r²SCAN run on ZnO [Pa-3] finished: shear modulus = 51 GPa, Young's modulus = 137 GPa; vs observed: ZnO (P63mc): Young's modulus 120 GPa (303 K); ZnO (wurtzite, P63mc): shear modulus 46 GPa (single crystal, average computed from measured stiffnesses)
r²SCAN run on rhombohedral AlPO₄ [R3c] finished: shear modulus = 48 GPa, Young's modulus = 126 GPa; vs observed: AlPO4 (α-quartz type, P3121): shear modulus 33.02 GPa (298 K, Hill average from single-crystal constants, ultrasonic pulse)
PBEsol run on trigonal Mn₂FeAl₃ intermetallic [P3̄m1] finished: shear modulus = 59 GPa, Young's modulus = 157 GPa
r²SCAN+rVV10 run on tetragonal Th₃OsH₄O₄ [P4/mmm] finished: shear modulus = 60 GPa, Young's modulus = 162 GPa
r²SCAN+rVV10 run on orthorhombic Fr₂SrCaBi₂ intermetallic [Pmc2₁] finished: shear modulus = 12 GPa, Young's modulus = 30.3 GPa
r²SCAN+rVV10 run on trigonal CsBa₂Au₂Bi intermetallic [P3̄m1] finished: shear modulus = 16 GPa, Young's modulus = 40 GPa
r²SCAN+rVV10 run on trigonal SrAs₂O₆ [P3̄1m] finished: shear modulus = 67 GPa, Young's modulus = 172 GPa
r²SCAN run on rhombohedral magnesium thorium nitride MgThN₂ [R3̄m] finished: shear modulus = 45 GPa, Young's modulus = 120 GPa
r²SCAN+rVV10 run on tetragonal tantalum oxide Ta₂O₅ [I4₁/amd] finished: shear modulus = 59 GPa, Young's modulus = 164 GPa; vs observed: Ta2O5 (phase not stated): shear modulus 58 GPa (effective C44 of textured sputtered film, surface acoustic waves), Young's modulus 117 GPa (solid (dense) thin film)
r²SCAN+U run on triclinic vanadium oxide V₂O₃ [P1̄] finished: shear modulus = 78 GPa, Young's modulus = 207 GPa; vs observed: V2O3 (α-Al2O3 type (trigonal), R-3c): shear modulus 81.2 GPa (single crystal, 298 K, Hill average, ultrasonic pulse)
r²SCAN run on cubic zinc vanadium sulfide ZnV₄S₈ [F4̄3m] finished: shear modulus = 46 GPa, Young's modulus = 116 GPa
r²SCAN+U run on trigonal lithium manganese vanadium oxide Li₁₀MnVO₇ [P3m1] finished: shear modulus = 76 GPa, Young's modulus = 183 GPa
PBEsol run on hexagonal titanium manganese gallium silicide Ti₃Mn₃GaSi₂ [P6̄2m] finished: shear modulus = 100 GPa, Young's modulus = 256 GPa
r²SCAN+rVV10 run on hexagonal bismuth iron oxide BiFeO₃ [P6₃cm] finished: shear modulus = 53 GPa, Young's modulus = 143 GPa
r²SCAN+rVV10 run on monoclinic ZnCO₃·5H₂O [P2₁/c] finished: shear modulus = 12 GPa, Young's modulus = 33 GPa
r²SCAN run on SrLa5Ni2N6 [P4/mmm] finished: shear modulus = 58 GPa, Young's modulus = 150 GPa
r²SCAN run on orthorhombic Sc₆Ni₁₂Cu₆Ga₁₄Ge [Pmm2] finished: shear modulus = 69 GPa, Young's modulus = 177 GPa
r²SCAN run on Ge2TcO6 [Pbcn] finished: shear modulus = 120 GPa, Young's modulus = 311 GPa
r²SCAN+U run on monoclinic copper magnesium nickel oxide CuMgNiO₃ [Cm] finished: shear modulus = 85 GPa, Young's modulus = 219 GPa
r²SCAN+rVV10 run on triclinic Bi₂B₉S₉ [P1̄], spin-unpolarized finished: shear modulus = 26.7 GPa, Young's modulus = 66.1 GPa
r²SCAN run on tetragonal vanadium ruthenium rhodium arsenide V₂RuRhAs₂ [P4̄m2] finished: shear modulus = 52 GPa, Young's modulus = 142 GPa
r²SCAN run on rhombohedral In₃SnGeSbAs₂ [R3m] finished: shear modulus = 28 GPa, Young's modulus = 71 GPa
r²SCAN run on rhombohedral hafnium titanium manganese boride Hf₂Ti₆MnB₁₈ [R3̄m] finished: shear modulus = 243 GPa, Young's modulus = 548 GPa
r²SCAN+rVV10 run on hexagonal Nb₂Mn₃Al intermetallic [P6₃/mmc] finished: shear modulus = 107 GPa, Young's modulus = 247 GPa